NaCuAgPS₄ (space group I4̄, tetragonal) by PET-OMat-S (machine-learned potential) => B0 49 GPa
CoNiCu₃(112̄0) surface (space group R3m, rhombohedral), 5.0 Å film by EAM (force field) => surface formation energy 1.88 J/m2
Cu2Sb-type MnAlGe (space group P4/nmm), Li substituting for Ge, 1 in 8 by GGA-PBEsol => ΔE_sub 1.25 eV
SrRuO3 (space group R-3c), neutral O vacancy, 30-atom cell by HSE => density of electronic states g(E) within roughly 0.4 eV on either side of the Fermi level 0.059 states/eV per atom, spin polarization near EF -81.95 %, net magnetic moment of the simulation cell (spin only) 12 μB, largest local magnetic moment (spin contribution) 1.337 μB
Mg₆ZnAl (space group P3m1, trigonal), neutral antisite magnesium on the zinc sublattice, 72-atom cell, from the pure elements by SevenNet-0 (machine-learned potential) => energy of formation 0.22 eV
HfTiNb₂Ge₂ (space group I4mm, tetragonal) by PET-OMat-S (machine-learned potential) => average volume per atom 17.9 A^3/atom
ZrAg₂In (space group Fm3̄m, cubic), neutral zirconium vacancy, 32-atom cell by r²SCAN => avg. 1NN radial relaxation around the defect (+ outward, − inward) -0.211 angstrom, maximum atomic displacement in the host lattice 0.211 angstrom
Ag2BiO3 (space group Pnn2), Br substituting for O (site 1 of 3), 1 in 12 by MACE-MPA-0 (machine-learned potential) => ΔE_sub -0.05 eV
Cd2Hg3Te5 (space group Imm2), (100) surface, 9.2 Å film by HSE => surface formation energy 0.16 J/m2
Ag₂IrBr₆ (space group R3̄, rhombohedral) by optB86b-vdW => density of electronic states g(E) within roughly 0.4 eV on either side of the Fermi level 0.807 states/eV per atom
MgCdS₂(010) surface (space group Pna2₁, orthorhombic), 4.1 Å film by PET-OMAD-S (machine-learned potential) => surface formation energy 0.43 J/m2
V₅Ir₄Pt(101) surface (space group P4/mmm, tetragonal), 10.7 Å film by r²SCAN => density of electronic states g(E) within roughly 0.2 eV on either side of the Fermi level 0.875 states/eV per atom
hexagonal magnesium diboride, chromium-on-magnesium substitution, 1 in 8 by PBEsol+DMFT => largest screened d-shell local moment in the paramagnetic phase 2.166 μB, largest unscreened (instantaneous) d-shell local moment 2.705 μB
Be12Nb (space group I4/mmm), neutral Nb-on-Be antisite (12-fold site), 52-atom cell, Nb-rich by GGA-PBEsol => energy of formation 3.80 eV
rock-salt ZrN (space group Fm-3m), Lu substituting for Zr, 1 in 27 by r²SCAN => density of electronic states g(E) within roughly 0.4 eV on either side of the Fermi level 0.301 states/eV per atom
Si₇C₅Ge₂ (space group Imm2, orthorhombic), neutral native silicon interstitial, 28-atom cell, from the pure elements by optB88-vdW (remark: doubtful: it includes the strain energy of another functional's geometry) => energy of formation 3.36 eV
Ge₁₃Si (space group R3, rhombohedral), tin-on-germanium substitution (site 5 of 5), 1 in 52 by vdW-DF-cx (remark: doubtful: it includes the strain energy of another functional's geometry) => ΔE_sub 0.22 eV
YNb₂B₆(101̄0) surface (space group P6/mmm, hexagonal), 14.1 Å film by r²SCAN => mean nearest-neighbor separation 2.012 angstrom, slab thickness between the outermost nuclei 12.63 angstrom, minimum nearest-neighbour distance 1.750 angstrom
La₂AgCu₃Al₄ (space group P4̄m2, tetragonal), neutral antisite copper on the aluminum sublattice (site 3 of 3), 30-atom cell by r2SCAN+SOC => density of electronic states g(E) within roughly 0.4 eV on either side of the Fermi level 0.584 states/eV per atom
scandium dioxide (ScO₂) (space group C2/m, monoclinic), zirconium-on-scandium substitution, 1 in 8 by mBEEF => calculated widest DOS gap near the Fermi level EF 1.555 eV, calculated energy of the lowest unoccupied state relative to the highest occupied state 0.000 eV
Co₂Ga₂Sn (space group P3̄m1, trigonal), neutral cobalt vacancy, 30-atom cell by GGA-PBEsol => avg. 1NN radial relaxation around the defect (+ outward, − inward) 0.003 angstrom, maximum atomic displacement in the host lattice 0.118 angstrom
HfZrAs₂S₂ (space group C2, monoclinic), neutral antisite zirconium on the hafnium sublattice, 30-atom cell, from the pure elements by optB88-vdW (remark: doubtful: it includes the strain energy of another functional's geometry) => energy of formation -0.08 eV
BaRhCu₂ (space group R3m, rhombohedral), neutral antisite rhodium on the copper sublattice (site 2 of 2), 32-atom cell by HSE12 (remark: doubtful: the average over energy may be far from the value at the Fermi level itself, and can even change the other way) => density of electronic states g(E) within roughly 0.4 eV on either side of the Fermi level 0.339 states/eV per atom
iron monostannide (FeSn), (101̄1) surface slab, about 8 Å thick by GGA-PBEsol => vacuum work function 4.52 eV
FePt₂, (101̄0) surface slab, about 15 Å thick by GGA-PBEsol => vacuum work function 4.68 eV
Zr5RhZn4 (space group P4/mmm), (110) surface, 9.4 Å film by HSE (remark: doubtful: it includes the strain energy of another functional's geometry) => surface formation energy 1.79 J/m2
NiCu₂Zn₃(101̄0) surface (space group P3̄m1, trigonal), 10.6 Å film by HSE => vacuum work function 4.30 eV
MnCoSn4, (100) film, about 10 Å thick, with In for the outermost Sn by GGA-PBEsol => mean nearest-neighbor separation 2.614 angstrom, distance between the outermost atomic planes 8.817 angstrom, nearest-neighbor distance between a substituted site and the rest of the film 2.600 angstrom
Nb₆WRh(100) surface (space group I4/mmm, tetragonal), 6.8 Å film by rev-vdW-DF2 (remark: doubtful: it includes the strain energy of another functional's geometry) => surface formation energy 2.70 J/m2
La2C2O, (010) film, about 9 Å thick (on the ordered crystal's own axes), with N for the outermost C by HISS => vacuum work function 1.63 eV
CaLa3Te4 (space group P63/mmc) by PET-OMAD-S (machine-learned potential) => elastic stiffness c44 31.39 GPa, Poisson's ratio (Hill) 0.363
K₂AuI₂Br₃ (space group P1, triclinic) by mBEEF (remark: doubtful) => conduction-band effective mass 0.29 m0